{"formula": "scandium monosilicide (010)", "sg": "Cmcm, no. 63", "case": "outer planes as cut: Si/Sc/Sc/Si at depths of 0.0/0.6/2.8/3.3 Å, axes: 4.0 × 9.9 × 3.7 Å", "xc": "RPBE//rev-vdW-DF2", "remark": "not checked against measurements", "surface energy [J/m^2]": 1.49}
{"formula": "Cp/Ir(211)", "case": "in-plane cell area 1.09 nm²", "xc": "r²SCAN+rVV10//rev-vdW-DF2", "remark": "not checked against measurements; a forced packing, past saturation", "average formation energy per adsorbate at a coverage of 4.6 nm⁻², relative to gas-phase CH4 and H2 [eV]": 5.39, "average formation energy per adsorbate at a coverage of 5.5 nm⁻², relative to gas-phase CH4 and H2 [eV]": 6.13}
{"formula": "the gas-phase reaction Cu(acac)2 → Cu(acac)(CH3) + CH3C(O)CHCO", "case": "acac: acetylacetonate", "xc": "transition-state theory on PBE0-D3(BJ) with Lindemann falloff", "remark": "the same calculation in ωB97M-V missed its lab check on main-group rates; the saddle lies below the separated products; a bond opens before this saddle, over an unknown barrier", "common logarithm of an upper bound to k in s⁻¹ at 300 °C, N2 bath gas at 100 Pa": -7.0}
{"formula": "amorphous In-Ga-Zn-O (In:Ga:Zn = 1:1:2)", "case": "Zn atom (bonded to 4 O at 1.94 to 2.10 Å), undefected host, quenched structure no. 6", "xc": "HSE06 on r²SCAN geometries", "remark": "such values missed their lab check; a learned potential made the glass; the sign means little, as η is near 1", "⁶⁷Zn quadrupolar coupling constant C_Q [MHz]": -17.9}
{"formula": "the gas-phase dissociative electron attachment e⁻ + NbMe3 → NbMe2 + CH3⁻", "xc": "ωB97M-V//ωB97X-D3(BJ)", "remark": "not checked against measurements", "reaction threshold energy from thermochemistry at 0 K [eV]": 2.74}
{"formula": "adsorbed CH3F on the Si-terminated (011) facet of IrSi (axes chosen so that b < a < c)", "xc": "rev-vdW-DF2", "shortest F-Si distance (adsorbate F, surface Si) [angstrom]": 2.22, "longest C-H bond length in the adsorbate [angstrom]": 1.10, "intra-adsorbate C–F bond length [angstrom]": 1.45}
{"formula": "metallic silver", "sg": "Fm-3m, no. 225", "case": "Al_Ag", "xc": "r²SCAN + defect scattering theory", "dilute-limit defect resistivity per at.% [μΩ cm per at.%]": 2.18}
{"formula": "O2 as a molecular interstitial in an amorphous oxide with cation composition In:Ga = 3:1", "case": "adjacent to a void, where the 0 charge state is a spin-triplet O2 molecule with one O coordinated to no cation and the other to In at 2.49 Å, Fermi energy at the conduction band edge, with respect to gaseous O2", "xc": "HISS", "remark": "a learned potential made the glass; not checked against measurements, and a related check on crystals missed; without dispersion; one site in one model", "E_form, charge state 0 [eV]": 1.12, "E_form, charge state -1 [eV]": 0.34, "E_form, charge state -2 [eV]": 0.00}
{"formula": "free-standing (001) slab of tetragonal (P42/nmc) Hf0.5Zr0.5O2 with 6 cation layers", "case": "indexed with a = 3.6 Å, b = 3.6 Å, c = 5.2 Å, alternating Hf/Zr layers, coverage of 2 H2O per 26 Å² surface cell on each side", "xc": "one-shot HSE06 on r²SCAN+rVV10 orbitals and geometries", "remark": "not checked against measurements; it may have no barrier to the lower form; sensitive to the arrangement of H; only metastable; the k-mesh can miss a band edge", "energy from the valence band maximum to the vacuum level (average of both surfaces) [eV]": 7.28, "electron affinity averaged over both surfaces [eV]": 1.30, "calculated energy band gap (counting any surface states) [eV]": 5.98}
{"formula": "CCCCC(a) → CCC(a) + C2(a) on the ruthenium (10-15) surface", "xc": "harmonic transition-state theory on rev-vdW-DF2", "remark": "this method missed its lab check on barriers", "log10 of the forward rate constant in s⁻¹ at 200 °C": 5.6, "log10 of the forward rate constant in s⁻¹ at 300 °C": 7.0, "log10 of the forward rate constant in s⁻¹ at 400 °C": 8.0, "300 °C reverse rate constant per site at unit coverages, log10(k/s⁻¹)": -1.1}
{"formula": "molybdenum", "sg": "Im-3m, no. 229", "case": "isolated [110] wire in vacuum, 0.79 nm in diameter,, 14-atom repeat unit", "xc": "r2SCAN", "remark": "magnetic here, unlike the bulk, perhaps spuriously", "average bond length change upon relaxation from the ideal cut [%]": -3.6, "maximum internuclear distance across the wire [angstrom]": 7.3}
{"formula": "amorphous In-Ga-Zn-O (In:Ga:Zn = 10:1:1)", "case": "H atom (of a hydroxyl; nearest O at 0.971 and 2.00 Å; its O has In at 2.19 Å (which has 6 O), In at 2.19 Å (7 O), In at 2.40 Å (6 O)) at interstitial H (charge -1; as a hydroxyl; nearest metals Ga at 2.4 Å, In at 2.4 Å, Zn at 2.6 Å, In at 2.8 Å and In at 3.1 Å)", "xc": "HSE06 on r²SCAN geometries", "remark": "such values missed their lab check, which had only other elements; a learned potential made the glass; metals trap two of the electrons, and in HSE06 such forms are almost never as stable as charge +1; includes a lasting rearrangement of the glass", "electric quadrupole coupling constant C_Q of the ²H nucleus [MHz]": 0.275, "asymmetry parameter of the nuclear quadrupole interaction": 0.06}